{"formula": "cinnabar-type cadmium(II) telluride", "case": "calcium substitutional on cadmium, 16.7% Ca-doped", "xc": "r2SCAN meta-GGA", "computed maximum gap around the Fermi energy [eV]": 0.920, "computed E_gap (HOMO-LUMO) [eV]": 0.920, "observed": "undoped CdTe (phase not stated): band gap 1.5 eV (bulk crystal)"}